intermetallic Ni₃CoSn₃ in Cm / optPBE-vdW / net moment: 0.19 μB per atom